| Formula | Case | Functional | Remark | Electron impact energy at maximum σ_ion [eV] |
|---|---|---|---|---|
| gaseous In(NH3) | name: ammineindium | binary-encounter-Bethe (BEB) theory on G0W0 levels//ωB97X-D3(BJ) | not checked against measurements | 58 |